First-principles data

With r2SCAN, we obtain for monoclinic CoRuGeSi (P2_1, no. 4) an electronic density of states near the Fermi level (within about 0.2 eV) of 0.091 states/eV per atom, a spin polarization ratio near the Fermi energy of 22.18 % and a maximum site-projected spin moment of 1.058 μB.